{"formula": "Si(001)-(2×1):H surface with SB steps of the rebonded type, bare only at the reaction site", "case": "reaction AsH3(g) → AsH2* + H* (dissociative adsorption) at two neighbouring rebonded atoms at a step's foot (bare Si and bare Si), 4.73 nm² simulation cell", "xc": "rev-vdW-DF2//r2SCAN+rVV10", "remark": "not checked against measurements", "adsorption energy before reaction (negative if bound) [eV]": -0.77, "reaction energy (from the separated reactants to the product) [eV]": -2.69}